Calculated properties

breaking of the Hf-O bond in a cluster model of HfO2, Hf(OH)F2-OHf(OH)3, on reaction with F⁻ in the aqueous phase, 3 additional explicit waters, etchant concentration 1 mol/L, via initial coordination of the entering group to the metal by ωB97M-V/C-PCM//B3LYP-D4 (remark: this method missed its lab check; includes the metal's uptake of water; the metal may hold too few waters; forms with a further bridge, which can be much lower, were left out) => Gibbs energy of the reactant complex relative to the separated reactants (25 °C) -151.0 kJ/mol, Gibbs energy of the first transition state relative to the separated reactants (Hf-F forms, 25 °C) -136.2 kJ/mol, Gibbs energy of the intermediate relative to the separated reactants (with the bond whole and a new group other than water on the metal, 25 °C) -237.1 kJ/mol, Gibbs energy of the second transition state relative to the separated reactants (Hf-O breaks, 25 °C) -150.2 kJ/mol, Gibbs energy of the product complex relative to the separated reactants (25 °C) -173.2 kJ/mol
gaseous W(O)Et4, name: tetraethyloxotungsten by PBE0-D3(BJ)//ωB97X-D3(BJ) (remark: not checked against measurements) => vertical ionization energy 8.27 eV, adiabatic ionization energy (the cation is rearranged) 6.86 eV, vertical electron affinity 0.58 eV, adiabatic electron affinity 1.69 eV, anion vertical detachment energy 2.00 eV
polar orthorhombic (Pca21) Hf0.5Zr0.5O2 with Zn on 3.12% of the cation sites and compensating vacancies on 1.56% of the O sites, (111) film at +2% biaxial strain, one quasi-random Zr16Hf15ZnO63 cell, single domain, axis 1 the long one and 3 along the polarization as counted from fluorite by r2SCAN+rVV10 (remark: not checked against measurements) => elastic constant C44 76 GPa, elastic constant C55 64 GPa, elastic constant C66 101 GPa
Co (space group #194), pure shear stress on the (11-22) plane in the [-1-123] direction by PBEsol => strain energy (at 14.9% shear strain) 81.6 meV/atom, strain energy (at 15.8% shear strain) 88.9 meV/atom, strain energy (at 17.5% shear strain) 102.4 meV/atom
β-Si3N4(0001) with NH2 at 6.0 × 10¹⁴ cm⁻² and NH at 6.0 × 10¹⁴ cm⁻², reaction N-H* + W(NtBu)2(NMe2)2 → N-W(NtBu)(NHtBu)(NMe2)2* (addition across a double bond), 1.50 nm² surface cell by rev-vdW-DF2//r2SCAN+rVV10 (remark: not checked against measurements) => activation barrier (from the adsorbed state) 1.90 eV, transition-state energy (relative to the separated reactants) 1.19 eV, reverse barrier 0.99 eV, overall barrier (largest rise from any state to a later one) 1.90 eV
rutile TiO2 (space group P42/mnm), vanadium (V, which isn't a vacancy) on Ti's site, charge 0, spin 1/2, about C2v symmetry, nucleus: O with 3 Ti at 1.93 to 2.00 Å, 5.45 Å from the atom with the most spin, mean of 4 alike by HSE06 (remark: its structure isn't quite that of the measured centre; the sign means little, as η is near 1) => quadrupole coupling eQVzz/h of ¹⁷O 1.65 MHz, field-gradient asymmetry η 0.91
In-Zn-O in the amorphous phase (In:Zn at. ratio 1:5), Zn atom (bonded to 4 O; 3.71 Å from the defect) at interstitial H (charge +1; as a hydroxyl; nearest metals Zn at 2.2 Å, Zn at 2.4 Å, Zn at 2.5 Å, Zn at 2.6 Å and Zn at 3.0 Å) by r2SCAN (remark: such values missed their lab check; a learned potential made the glass; includes a lasting rearrangement of the glass) => quadrupole coupling C_Q of ⁶⁷Zn 8.2 MHz, field-gradient asymmetry η 0.66
HfB2 (hafnium boride) (space group #191), substitutional tantalum impurity at the hafnium site by r2SCAN => Bader charge of Ta 1.46 e, magnetic moment of Ta 0 μB, relaxation volume -2.7 Å³, shortest Ta-B distance 2.50 Å, shortest Ta-Hf distance 3.13 Å
HfO2 (amorphous) on WSe2 (monolayer), O vacancy with added H (charge +3; 0.9 Å into the amorphous HfO2 from the interface; nearest its centre are H at 0.0 Å, O at 1.0 Å and Se at 2.6 Å) in a stack by PBEsol on HSE06+D3(BJ) geometries (remark: atoms' shifts narrowly missed their lab check; one small model of the interface; includes a wider rearrangement of the stack; an unsure alignment; atoms move off their sites; the passivant doesn't stay bonded at the defect) => initial-state O 1s binding-energy shift caused by the defect (one atom 3.5 Å from the defect's centre, the higher in value of 2 sorts there) 0.49 eV, initial-state O 1s binding-energy shift caused by the defect (one atom 3.6 Å from the defect's centre) 0.59 eV, initial-state Se 3d binding-energy shift caused by the defect (mean over 2 atoms 3.7 Å from the defect's centre) 0.27 eV, initial-state O 1s binding-energy shift caused by the defect (one atom 3.7 Å from the defect's centre, the lower in value of 2 sorts there) 0.46 eV, initial-state O 1s binding-energy shift caused by the defect (one atom 3.7 Å from the defect's centre, the higher in value of 2 sorts there) 0.54 eV, initial-state Hf 4f binding-energy shift caused by the defect (one atom 4.0 Å from the defect's centre) 0.29 eV
wurtzite AlN, substitutional boron impurity at the aluminum site complexed with a nitrogen interstitial, charge +2, spin 1/2, about Cs symmetry, nucleus: N with 1 N at 1.40 Å and 3 Al at 1.90 to 2.09 Å, 1.4 Å from the atom with the most spin by HSE06 => isotropic ¹⁴N hyperfine coupling a 1.97 MHz, axial ¹⁴N hyperfine coupling b (A∥ = a + 2b) 8.09 MHz, quadrupole coupling eQVzz/h of ¹⁴N 5.28 MHz, field-gradient asymmetry η 0.33, net spin on the atom (in its Voronoi cell) 0.140 electrons, net s spin on the atom (in its PAW sphere) 0.002 electrons
TS3 for Al–P cleavage by HCl in the AlP cluster model AlCl2(H2O)-PH2 in aqueous solution, 3 further explicit waters, etchant at 1 mol/L, its parts already together, a path on which the metal first binds the new group; at this point: Al-P breaks by B3LYP-D4/C-PCM => Al-P distance (bond to the leaving group) 3.121 Å, magnitude of the imaginary frequency 54 cm-1
SiC (space group #216), under uniaxial strain perpendicular to (110), in-plane lattice parameters fixed by r2SCAN => true tensile stress (at 18% tensile strain) 53.9 GPa, true tensile stress (at 21% tensile strain) 56.2 GPa, true tensile stress (at 24% tensile strain) 57.3 GPa, true tensile stress (at 27% tensile strain) 57.4 GPa, true tensile stress (at 30% tensile strain) 56.6 GPa, true tensile stress (at 33% tensile strain) 55.0 GPa